r2SCAN run on monoclinic ZrO2, lead dopant on a zirconium site, q = -2 finished: Zr Bader charge averaged over 2 atoms located 3.6 Å from the center of the defect = 2.66 e, Bader effective charge of an individual O atom at a distance of 3.6 Å from the defect center = -1.30 e, Bader effective charge of an individual Zr atom at a distance of 4.0 Å from the defect center = 2.62 e, Bader effective charge of an individual O atom at a distance of 4.6 Å from the defect center = -1.35 e